Formula; Symmetry; Method; Electronic density of states near the Fermi level (within about 0.4 eV) [states/eV per atom]
Zr3RhCu2Al3; P-62m; r²SCAN; 0.694